Simulation summary

Calculations on O-vacancy defect near the interface of an amorphous SiO2 film on amorphous InGaZnO4 (5.9 Å into the amorphous SiO2 from interface 2, total charge 0, reaction: Si-Si + HF → Si-F + H-Si) with r²SCAN (remark: one path at one site in one model; may include a change elsewhere in the stack; the reactants have a lower arrangement; only H's modes are counted; not checked against measurements) yield a zero-point correction to the forward barrier (with hydrogen) of -0.136 eV, a zero-point correction to the forward barrier (with deuterium) of -0.096 eV, a zero-point correction to the reverse barrier (with hydrogen) of -0.105 eV, a zero-point correction to the reverse barrier (with deuterium) of -0.074 eV, a zero-point correction to the reaction energy (with hydrogen) of -0.031 eV and a zero-point correction to the reaction energy (with deuterium) of -0.022 eV.